Q: What does PBEsol give for orthorhombic Cd3Se2Te in Cmc21, #36 (-3.6% [100] uniaxial strain, lateral dimensions fixed)?
A: The energy relative to the unstrained structure is 8.606 meV per atom and the uniaxial stress (tension positive) is -2.594 GPa.

Task: estimate the PBE+D3(BJ) result for trigonal ordered Sn0.75Si0.25Se2 in P-3m1, #164 (biaxially strained by -0.75% in the (0001) plane).
Answer: energy relative to the unstrained structure 1.187 meV per atom and mean in-plane stress (negative in compression) -0.991 GPa

Task: estimate the rigid-ion Morse (force field) result for MgZnO2 in Cm (+4.5% shear strain between [100] and [010]).
Answer: energy relative to the unstrained structure 3.013 meV per atom and τ 1.813 GPa

Task: estimate the r2SCAN result for Y2ScAlN4 in R-3m (+1% biaxial strain in the (10-10) plane).
Answer: energy relative to the unstrained structure 2.753 meV per atom and mean in-plane stress (negative in compression) 3.536 GPa

Task: estimate the PET-OMat-S (machine-learned potential) result for orthorhombic In2GaPSb2 in Imm2, #44 ([100], [001] shear strain component = +1.8%).
Answer: energy relative to the unstrained structure 1.028 meV per atom and τ 0.593 GPa

Task: estimate the PET-MAD-S 1.6 (machine-learned potential) result for rhombohedral ordered Sc0.6Al0.4N in R-3m, #166 (uniaxial strain ε = -1.5% along [0001]).
Answer: energy relative to the unstrained structure 3.493 meV per atom and uniaxial stress (tension positive) -7.471 GPa

Q: What does PBEsol give for Pb2ZrTiO6 in P4mm (-3.6% biaxial strain in the (100) plane, other dimensions held)?
A: The energy relative to the unstrained structure is 38.36 meV per atom and the mean in-plane stress (negative in compression) is -14.23 GPa.

Task: estimate the SevenNet-l3i5 (machine-learned potential) result for monoclinic FeAs4 in C2/c, #15 (biaxially strained by +4.5% in the (100) plane).
Answer: energy relative to the unstrained structure 30.36 meV per atom and mean in-plane stress (negative in compression) 5.689 GPa

Task: estimate the PBEsol result for a sheet of Sn3PbO4 (uniaxially strained in-plane by -0.8%, normal to a shortest lattice vector).
Answer: energy relative to the unstrained structure 0.542 meV per atom and uniaxial stress as force per unit width (positive for tension) -0.594 N/m

Q: What does r2SCAN+rVV10 give for 1T-SnSe2 in P-3m1 (+1% uniaxial strain along [1-100])?
A: The energy relative to the unstrained structure is 0.759 meV per atom and the uniaxial stress (tension positive) is 0.983 GPa.

Q: What does PET-OMat-S (machine-learned potential) give for InAu3O2 in Pmma (+2.25% uniaxial strain along [001])?
A: The energy relative to the unstrained structure is 0.777 meV per atom and the uniaxial stress (tension positive) is 0.524 GPa.

Task: estimate the Tersoff (force field) result for GaN (uniaxial strain ε = -0.5% along [0001]).
Answer: energy relative to the unstrained structure 0.288 meV per atom and uniaxial stress (tension positive) -1.611 GPa